Computed values

orthorhombic Ca3AsN, antisite N on the As sublattice (N_As), in the growth that favours it most by r2SCAN with HSE06 band edges → formation energy with Fermi level in mid gap 1.35 eV
BiAl2Se4 (P4/nnc), Br on Se's site, in the growth that favours it most by r2SCAN+rVV10 with HSE06 band edges → formation energy with Fermi level in mid gap 0.63 eV
Ag2CdSiSe4 (I-42m), Ag on Cd's site, in the growth that favours it most by r2SCAN+rVV10 with HSE06 band edges (remark: further charges may be stable) → formation energy with Fermi level in mid gap 0.02 eV
cubic scandium nitride, P dopant on a N site (P_N), in the growth that favours it most by r2SCAN with HSE06 band edges → formation energy with Fermi level in mid gap 2.87 eV
ordered GaAs0.75P0.25 (P-43m), antisite P on the As sublattice (P_As), in the growth that favours it most by r2SCAN with HSE06 band edges → formation energy with Fermi level in mid gap 0.01 eV
MgBeSn2As4 (I-4), antisite Sn on the Mg sublattice (Sn_Mg), in the growth that favours it most by r2SCAN+rVV10 with HSE06 band edges (remark: further charges may be stable) → formation energy with Fermi level in mid gap 0.47 eV
MgZrN2 (I4_1/amd), vacant Mg site (Va_Mg), in the growth that favours it most by r2SCAN with HSE06 band edges → formation energy with Fermi level in mid gap 3.77 eV
cubic potassium antimonide, Sn dopant on a Sb site (Sn_Sb), in the growth that favours it most by r2SCAN+rVV10 with HSE06 band edges → formation energy with Fermi level in mid gap 0.48 eV
K2AgSbS4 (Pnn2), antisite Ag on the K sublattice (Ag_K), site 2a at 0 0 0, in the growth that favours it most by r2SCAN+rVV10 with HSE06 band edges (remark: further charges may be stable) → formation energy with Fermi level in mid gap 0.62 eV
AgBi2Se3Cl (P21/m), Pb on Bi's site, site 2e at 0.19 0.25 0.93, in the growth that favours it most by r2SCAN+rVV10 with HSE06 band edges → formation energy with Fermi level in mid gap 0.35 eV
TbHo3S6 (P2_1/m), Mg dopant on a Ho site (Mg_Ho), site 2e at 0.16 0.25 0.58, in the growth that favours it most by r2SCAN with HSE06 band edges (remark: further charges may be stable) → formation energy with Fermi level in mid gap 0.33 eV
Cs3Tb2DyS6 (C2/m), interstitial H, in the growth that favours it most by r2SCAN+rVV10 with HSE06 band edges → formation energy with Fermi level in mid gap 1.49 eV
cubic diamond (carbon), interstitial O (O_i), in the growth that favours it most by r2SCAN with HSE06 band edges (remark: further charges may be stable) → formation energy with Fermi level in mid gap 9.50 eV
Y3InO6 (R-3), Mg dopant on an Y site (Mg_Y), in the growth that favours it most by r2SCAN with HSE06 band edges (remark: further charges may be stable) → formation energy with Fermi level in mid gap 0.92 eV
CsKZrS3 (C2/c), N dopant on a S site (N_S), site 8f at 0.22 0.04 0.5, in the growth that favours it most by r2SCAN+rVV10 with HSE06 band edges → formation energy with Fermi level in mid gap 1.35 eV
Ba2CaTe3 (P-3m1), N dopant on a Te site (N_Te), site 2d at 1/3 2/3 0.86, in the growth that favours it most by r2SCAN+rVV10 with HSE06 band edges → formation energy with Fermi level in mid gap 3.01 eV